Simulation summary

At the r2SCAN+U+rVV10 level, CrI₄Rb₂ (space group I4/mmm) shows a bandgap calculated with spin–orbit coupling (SOC) of 0.00 eV.
At the DFT-r2SCAN level, H₂Na₃NpO₆ (space group Fdd2) shows an average net Bader charge per Na atom of 0.89 e, an average net Bader charge per Np atom of 2.93 e, an average net Bader charge per O atom of -1.13 e and an average net Bader charge per H atom of 0.58 e.